Calculated properties

Compound & Space group & System & Method & Specific surface energy [J m⁻²] \\
\hline
HfTiCu & P4/nmm & (110) surface & r²SCAN & 2.10 \\